At the rVV10 level, monoclinic CH₇N₇O₄ [Pc, No. 7] (remark: doubtful) shows a hole mass (harmonic mean over directions) of 4.508 m_e. At the DFT (PBEsol) level, ZrNiAuSi2 [I-4m2] (on the lattice of ZrNiCuSi2) shows a bulk modulus of 260 GPa. At the evGW0@r2SCAN level, hexagonal Zn₃S₂Se [P6₃mc, No. 186] (6 GPa) shows a calculated smallest direct gap of 3.513 eV. At the DFT (PBEsol) level, orthorhombic Mn₃FeHg₂Al₂ [Fmmm, No. 69] shows a lowest optical phonon at the zone centre (negative if imaginary) of 69.40 cm⁻¹. According to SevenNet-l3i5+D3(BJ) (machine-learned potential), Rb2MgCdF6 [Fm-3m] (remark: without LO-TO splitting) has a highest zone-center phonon frequency of 490 cm-1. According to PBEsol+DMFT, trigonal Mn₂Ga₂Si [P3̄m1, No. 164] (biaxial ε_∥ = -2%, (0001) plane) has a largest lasting moment of a d shell in the paramagnet of 1.308 μB, a largest instantaneous moment of a d shell of 2.261 μB and a mass enhancement of the quasiparticles of 2.811. At the r2SCAN meta-GGA level, rhombohedral LiNaPb₂Cl₆ [R3, No. 146] (12% unlike-species pairs, R3 ordering) shows a volume of 27.4 Å³/atom. According to HSE06 hybrid DFT, orthorhombic Sr₂Cu₂O₅ [Pbam, No. 55] (uniaxial strain ∥ [100]: -2.4%) (remark: doubtful) has a calculated smallest direct gap of 0.701 eV. According to MACE-MPA-0+D3(BJ) (machine-learned potential), monoclinic AgGaSeSO₈ [C2/m, No. 12] (100% unlike-species pairs, C2/m ordering) has a volume of 13.4 Å³/atom. According to r2SCAN meta-GGA, a sheet of SnMoS4 (+1.6% biaxial strain in its plane) has an ionization energy of 6.14 eV. At the GW (G₀W₀@r2SCAN) level, monoclinic BiSb₃S₃Te₃ [Pm, No. 6] shows a calculated smallest direct gap of 0.571 eV. According to rVV10, C7H8N4Se [P21] (remark: doubtful: two programs disagree under rVV10) has a hole mass (harmonic mean over directions) of 3.186 m_e.